Q: What does GGA-PBEsol give for rhombohedral In2Al5P3As4 (space group R3m)?
A: The harmonic average of the effective mass of holes over crystal directions is 0.239 m_e, the GH is 37.33 GPa, the VRH Young's modulus is 95.54 GPa, the c11 is 129.2 GPa and the c12 is 47.17 GPa.

Task: estimate the PET-MAD-S 1.6 (machine-learned potential) result for trigonal LaCdSi2 (space group P-3m1).
Answer: ΔHf -0.42 eV per atom

Q: What does CAM-B3LYP give for Zn2Ge2P2SbAs (space group P1)?
A: The average volume per atom is 22.7 Å³/atom.

Q: What does PET-OMat-S (machine-learned potential) give for orthorhombic MoPt2 (space group Immm) (uniaxial strain ∥ [100]: -1%)?
A: The energy difference ΔE with respect to the unstrained lattice is 1.424 meV/atom and the axial stress under uniaxial loading (tensile positive) is -2.998 GPa.

Task: estimate the GGA-PBEsol result for MnFe2CuN (space group P4/mmm).
Answer: average volume per atom 10.1 Å³/atom

Q: What does PET-OMAD-S (machine-learned potential) give for TiNb2Mo5 (space group I4/mmm)?
A: The lowest zone-centre optic mode frequency (negative when imaginary) is 162.9 cm^-1.

Q: What does HSE give for tetragonal CdIn2Se4 (cadmium indium selenide) (space group I4/m)?
A: The lowest zone-centre optic mode frequency (negative when imaginary) is 57.26 cm^-1.

Q: What does PET-OMAD-S (machine-learned potential) give for trigonal LiIrTe2 (space group P-3m1) (remark: without LO-TO splitting)?
A: The ω_max(Γ) is 329 cm^-1.

Q: What does optB88-vdW give for orthorhombic Nb2TaMo (space group Cmm2)?
A: The average volume per atom is 17.4 Å³/atom.

Task: estimate the r²SCAN result for rhombohedral NiPt (space group R-3m) (cell parameters taken from RuPt).
Answer: net spin moment 0.57 μB/atom
Experimentally, unstrained NiPt (disordered, Fm-3m) has a saturation moment per atom of 0.25 μB (disordered, vibrating sample magnetometer).

Q: What does PET-OMat-S (machine-learned potential) give for orthorhombic In2AlBAs4 (space group Amm2)?
A: The average volume per atom is 23.7 Å³/atom.

Task: estimate the HSE result for Y3PdZn3Si2 (space group P-62m).
Answer: N(E) within ~0.2 eV of EF 0.324 states/eV per atom